Calculated properties

Task: estimate the r²SCAN result for RuOF in P21/c.
Answer: Ru-4d N(EF) per eV per Ru atom 0.54, O-2p N(EF) per eV per O atom 0.18 and F-2p N(EF) per eV per F atom 0.033

Task: estimate the r²SCAN result for La2Ir4GeSb3 in P-4m2.
Answer: La-5d N(EF) per eV per La atom 0.72, La-4f N(EF) per eV per La atom 0.12, Ir-5d N(EF) per eV per Ir atom 0.60, Ge-4s N(EF) per eV per Ge atom 0.055, Ge-4p N(EF) per eV per Ge atom 0.30 and Sb-5s N(EF) per eV per Sb atom 0.028

Q: What does r²SCAN give for V2PdPt5 in Pbam?
A: The V-3d N(EF) per eV per V atom is 1.51, the Pd-4d N(EF) per eV per Pd atom is 0.61 and the Pt-5d N(EF) per eV per Pt atom is 0.67.

Q: What does r²SCAN give for Mg3Ir3Ga2 in Immm?
A: The Ir-5d N(EF) per eV per Ir atom is 0.44, the Ga-4s N(EF) per eV per Ga atom is 0.036 and the Ga-4p N(EF) per eV per Ga atom is 0.21.

Task: estimate the r²SCAN result for MnCuGeS₄ in Imma.
Answer: Cu-3d N(EF) per eV per Cu atom 0.15, Mn-3d N(EF) per eV per Mn atom 0.69, Ge-4s N(EF) per eV per Ge atom 0.20, Ge-4p N(EF) per eV per Ge atom 0.027 and S-3p N(EF) per eV per S atom 0.28

Q: What does r²SCAN give for Ir₂Mg₂Ge in Immm?
A: The Ir-5d N(EF) per eV per Ir atom is 0.51, the Ge-4s N(EF) per eV per Ge atom is 0.063 and the Ge-4p N(EF) per eV per Ge atom is 0.30.

Q: What does r²SCAN give for AuZrSb₂ in Amm2?
A: The Zr-4d N(EF) per eV per Zr atom is 0.89, the Au-5d N(EF) per eV per Au atom is 0.15, the Sb-5s N(EF) per eV per Sb atom is 0.031 and the Sb-5p N(EF) per eV per Sb atom is 0.51.

Task: estimate the r²SCAN result for PtY₂As₂ in P6₃mc.
Answer: Y-4d N(EF) per eV per Y atom 0.24, Pt-5d N(EF) per eV per Pt atom 0.061, As-4s N(EF) per eV per As atom 0.004 and As-4p N(EF) per eV per As atom 0.053